Simulation summary

With r²SCAN molecular dynamics, we obtain for one impact of a neutral 35 eV Ar atom on restructured bare β-Si3N4(0001) surface (along the surface normal, targeted 0.1 Å off the highest Si atom, path 0.10 Å from Si (0.6 Å below the top) and 1.66 Å from N (at the top), 0 K slab, depth zero at the host's highest atom, positive downward) (remark: one trajectory, not a mean) a substrate kinetic energy Ek at 1 fs of 0.00 eV, a substrate kinetic energy Ek at 6 fs of 0.00 eV, a substrate kinetic energy Ek at 11 fs of 0.01 eV, a substrate kinetic energy Ek at 16.2 fs of 0.18 eV, a substrate kinetic energy Ek at 22.2 fs of 7.46 eV and a substrate kinetic energy Ek at 23.5 fs of 12.25 eV. With r²SCAN molecular dynamics, we obtain for one impact of a neutral 35 eV Ar atom on Cl-covered GaN(0001), θ = 0.75 per top Ga atom (normally incident, aimed 1.42 Å from Cl at height 1.8 Å and 0.16 Å from Ga at depth 0.1 Å, substrate temperature 0 K, depths relative to the highest substrate atom, negative above it) (remark: the total energy wasn't well conserved; one trajectory, not a mean) a substrate kinetic energy Ek at 34.6 fs of 8.63 eV, a substrate kinetic energy Ek at 39.3 fs of 9.78 eV, a substrate kinetic energy Ek at 58.1 fs of 16.25 eV, a substrate kinetic energy Ek at 108.5 fs of 8.49 eV, a substrate kinetic energy Ek at 147.5 fs of 11.34 eV and a substrate kinetic energy Ek at 172.2 fs of 11.77 eV. With r²SCAN molecular dynamics, we obtain for one impact of a neutral 25 eV Xe atom on fluorinated m-HfO2(-111) (18.3 F/nm²) (normal incidence at 0 K, aimed 0.1 Å off the highest Hf, the path missing an F 1.8 Å above the top by 0.54 Å and a top-level Hf by 0.10 Å, z measured downward from the host's highest atom, negative above it) (remark: the total energy wasn't well conserved; one trajectory, not a mean) a substrate kinetic energy Ek at 312 fs of 9.06 eV and a substrate kinetic energy Ek at 396 fs of 7.32 eV. Calculations on one impact of a neutral 35 eV Ar atom on Si(100)-(2×1):F with one F per dimer Si atom (perpendicular impact 0.1 Å from the topmost atom (F), trajectory 0.11 Å from F at +1.5 Å relative to the top and 0.60 Å from Si at the top, substrate T = 0 K, depth referenced to the highest host atom, negative values above it) with r²SCAN molecular dynamics (remark: one trajectory, not a mean) yield a substrate kinetic energy Ek at 1 fs of 0.00 eV, a substrate kinetic energy Ek at 6 fs of 0.00 eV, a substrate kinetic energy Ek at 11 fs of 0.06 eV, a substrate kinetic energy Ek at 16.6 fs of 3.06 eV, a substrate kinetic energy Ek at 19.4 fs of 8.58 eV and a substrate kinetic energy Ek at 32.2 fs of 29.94 eV. With r²SCAN molecular dynamics, we obtain for one impact of a neutral 25 eV Ne atom on self-supported h-BN sheet one atomic layer thick (incidence angle 0°, b = 0.71 Å from the top B and b = 0.73 Å from the top N, T_slab = 0 K, depth below the uppermost host atom, negative above) (remark: one trajectory, not a mean) a substrate kinetic energy Ek at 0.8 fs of 0.00 eV, a substrate kinetic energy Ek at 5 fs of 0.00 eV, a substrate kinetic energy Ek at 9.3 fs of 0.08 eV, a substrate kinetic energy Ek at 14.7 fs of 4.31 eV, a substrate kinetic energy Ek at 35.5 fs of 9.55 eV and a substrate kinetic energy Ek at 52.9 fs of 10.15 eV. With r²SCAN molecular dynamics, we obtain for one impact of a neutral 25 eV Ar atom on α-cristobalite SiO2(101) with 4.9 F per nm² (incident along the normal, aimed at a point 0.1 Å from the highest Si atom, on a line that passes 0.72 Å from F 1.3 Å above the top and 0.10 Å from Si 0.1 Å below the top, slab at 0 K, depths below the host's highest atom, negative above it) (remark: one trajectory, not a mean) a substrate kinetic energy Ek at 1.2 fs of 0.00 eV, a substrate kinetic energy Ek at 7.1 fs of 0.00 eV, a substrate kinetic energy Ek at 13 fs of 0.06 eV, a substrate kinetic energy Ek at 20.4 fs of 3.91 eV, a substrate kinetic energy Ek at 30.8 fs of 13.05 eV and a substrate kinetic energy Ek at 44.4 fs of 12.11 eV. With r²SCAN molecular dynamics, we obtain for one impact of a neutral 50 eV Ar atom on reconstructed amorphous Al2O3 with F (perpendicular impact 0.1 Å from the topmost atom (F), trajectory 0.07 Å from F at +1.3 Å relative to the top and 0.98 Å from Al at the top, substrate T = 0 K, depth referenced to the highest host atom, negative values above it) (remark: one trajectory, not a mean; a learned potential made the glass) a substrate kinetic energy Ek at 38.6 fs of 36.55 eV, a substrate kinetic energy Ek at 56.5 fs of 26.82 eV, a substrate kinetic energy Ek at 107.3 fs of 16.52 eV, a substrate kinetic energy Ek at 198 fs of 15.87 eV, a substrate kinetic energy Ek at 278.7 fs of 13.25 eV and a substrate kinetic energy Ek at 332.7 fs of 11.87 eV.